Simulation summary

HSE06 run on melt-quenched amorphous O-Ta (28.6 at.% Ta, balance O), substitutional Cr on the Ta site (Cr_Ta) (remark: this method missed its lab check; a learned potential made the glass) finished: site-to-site standard deviation of the vertical transition level (+1 → 0) relative to the valence band maximum = 0.53 eV, site-to-site standard deviation of the vertical transition level (0 → -1) relative to the valence band maximum = 0.36 eV, site-to-site standard deviation of the vertical transition level (-1 → 0) relative to the valence band maximum = 0.17 eV, site-to-site standard deviation of the vertical transition level (-1 → -2) relative to the valence band maximum = 0.56 eV, site-to-site standard deviation of the vertical transition level (-2 → -1) relative to the valence band maximum = 0.36 eV, site-to-site standard deviation of the vertical transition level (-3 → -2) relative to the valence band maximum = 0.41 eV
HSE06 run on melt-quenched amorphous O-Hf (33.3 at.% Hf, balance O), substitutional La on the Hf site (La_Hf) (remark: this method missed its lab check; a learned potential made the glass; only 3 of 6 sites gave a value) finished: site-to-site standard deviation of the vertical transition level (0 → -1) relative to the valence band maximum = 0.18 eV
HSE06 run on amorphous Si3N4, H on N's site (remark: this method missed its lab check in oxides; a learned potential made the glass; only 3 of 6 sites gave a value) finished: site-to-site standard deviation of the vertical transition level (+2 → +1) relative to the valence band maximum = 0.50 eV
HSE06 run on melt-quenched amorphous Si-N-O (40 at.% N and 20 at.% O, balance Si), substitutional Ga on the Si site (Ga_Si) (remark: this method missed its lab check in oxides; a learned potential made the glass; only 3 of 6 sites gave a value) finished: site-to-site standard deviation of the vertical transition level (0 → -1) relative to the valence band maximum = 0.39 eV
HSE06 run on amorphous Si4O5N2, interstitial Li (remark: this method missed its lab check in oxides; a learned potential made the glass; HSE06 spreads holes too much in silica; only 3 of 6 sites gave a value) finished: site-to-site standard deviation of the vertical transition level (0 → +1) relative to the valence band maximum = 1.02 eV
HSE06 run on melt-quenched amorphous O-Hf-Si (16.7 at.% Hf and 16.7 at.% Si, balance O), substitutional Ti on the Hf site (Ti_Hf) (remark: this method missed its lab check; a learned potential made the glass) finished: site-to-site standard deviation of the vertical transition level (+1 → 0) relative to the valence band maximum = 0.35 eV, site-to-site standard deviation of the vertical transition level (0 → -1) relative to the valence band maximum = 0.38 eV, site-to-site standard deviation of the vertical transition level (-1 → 0) relative to the valence band maximum = 0.31 eV, site-to-site standard deviation of the vertical transition level (-2 → -1) relative to the valence band maximum = 0.26 eV